formula; case; method; remark; thermochemical threshold energy at 0 K [eV]
the gas-phase dissociative electron attachment e⁻ + Al(OEt)3 → Al(OEt)2 + OEt⁻; -; PBE0-D3(BJ)//ωB97X-D3(BJ); not checked against measurements; 3.13
gas-phase dissociative ionization e⁻ + Rh(EtCp)(CO)2 → Rh(CO)2 + EtCp⁺ + 2 e⁻; -; PBE0-D3(BJ)//ωB97X-D3(BJ); "not checked against measurements; a ground state's spin is unsure"; 11.49
gas-phase dissociative electron attachment e⁻ + Hdmae → CH2NMe2 + CH2OH⁻; parent molecule: 2-dimethylaminoethanol; CCSD(T)//ωB97X-D3(BJ); not checked against measurements; 3.61
gas-phase dissociative electron attachment e⁻ + CuCl(PMe3) → CuCl⁻ + PMe3; -; B2GP-PLYP-D3(BJ)//ωB97X-D3(BJ); not checked against measurements; 1.13
gas-phase dissociative ionization e⁻ + iPrOH → CH3CHOH⁺ + CH3 + 2 e⁻; parent molecule: isopropanol; PBE0-D3(BJ)//ωB97X-D3(BJ); -; 10.27
gas-phase dissociative ionization e⁻ + triaz → CH3CHNNNCH(CH3)2 + CH3⁺ + 2 e⁻; parent molecule: the neutral radical of the 1,3-diisopropyltriazenido ligand; PBE0-D3(BJ)//ωB97X-D3(BJ); not checked against measurements; 11.38
gas-phase dissociative ionization e⁻ + HfCpCl2 → HfCpCl⁺ + Cl + 2 e⁻; -; CCSD(T)//ωB97X-D3(BJ); not checked against measurements; 11.77
gas-phase dissociative ionization e⁻ + PCl2(NHMe) → PCl(NHMe)⁺ + Cl + 2 e⁻; -; B2GP-PLYP-D3(BJ)//ωB97X-D3(BJ); not checked against measurements; 10.27
the gas-phase ion-pair formation e⁻ + ZnMe2(SMe2) → ZnMe(SMe2)⁺ + CH3⁻ + e⁻; -; r2SCAN-D4//ωB97X-D3(BJ); not checked against measurements; 8.08
reaction SbHF₂(g) + e⁻ → SbF₂⁺(g) + H⁻(g) + e⁻; -; ωB97M-V//ωB97X-D3(BJ); not checked against measurements; 10.56
gas-phase dissociative electron attachment e⁻ + WOF4(OMe2) → WOF4⁻ + Me2O; -; PBE0-D3(BJ)//ωB97X-D3(BJ); not checked against measurements; -1.48
dissociative electron attachment to gas-phase Ru(CO)₂(PF₃) producing Ru(CO)₂⁻ and PF₃; -; r2SCAN-D4//ωB97X-D3(BJ); not checked against measurements; 0.23